N on O's site in amorphous In-Ga-Zn oxide (In:Ga:Zn = 2:1:3), mean over sites by HSE06 (remark: a learned potential made the glass; not checked against measurements, and a related check on crystals missed; a single hole may be bound too weakly) => effective correlation energy U -0.07 eV